formula; case; functional; remark; isotropic component of the aluminum-27 hyperfine interaction [MHz]; axial part b of the aluminum-27 hyperfine interaction (A∥ = A_iso + 2b) [MHz]
2H-aluminium nitride; gallium-germanium pair (Ga_Al–Ge_Al), charge 0, spin 1/2, about Cs symmetry, nucleus: Al with 4 N at 1.86 to 1.90 Å, 3.16 Å from the atom with the most spin, mean of 2 alike; r2SCAN on HSE06 geometries; "this charge is never the stable one; rough, as it's sensitive to the k-mesh; the isotropic part lacks core polarization"; 13.8; 1.37
α-aluminum(III) oxide; carbon-copper pair (C_O–Cu_i), charge +1, spin 1, about C1 symmetry, nucleus: Al with 5 O at 1.84 to 2.04 Å and 1 C at 2.02 Å, 2.02 Å from the atom with the most spin; DD-PBE0 on HSE06 geometries; the isotropic part lacks core polarization; 14.0; 2.62